Computed values

GGA-PBEsol predicts that Ga4B3P7 (space group Cm) (+3% uniaxial strain along [001]) has a hole eff. mass (directional harmonic avg.) of 0.270 m₀.